Calculated properties

formula; symmetry; theory; formation energy [eV per atom]
Li2MgZnSb2; P-4m2; r²SCAN; -0.56
Ti6Cu2Te; Fmmm; r2SCAN+rVV10; -0.18
RbGeCl3; P21/m; HSEsol; -1.40
Ba3MgZn2Si3; P-62m; r²SCAN; -0.42
NaPbTiRuO6; F-43m; r2SCAN+rVV10; -1.99
SrCr4O6; P21/m; r2SCAN+U; -2.36
Sc3V2Si3; P63/mcm; GGA-PBE; -0.68
TaRe2B6; Cmcm; GGA-PBE; -0.41
Li3SbSe3; R3c; r²SCAN; -1.01
CsZnVF6; Imma; r²SCAN; -3.07
Eu2IrSn; R3m; r²SCAN; -0.49
SrNBr; C2/m; r²SCAN; -1.44
Ba3Cr3N8; Cmm2; r²SCAN; -0.67
ThU2Sb2N3; P4/nmm; r²SCAN; -1.42
Ca3NpSi4; Pmm2; r²SCAN; -0.58
Ra3NiO5; I4/mcm; r2SCAN+U; -2.11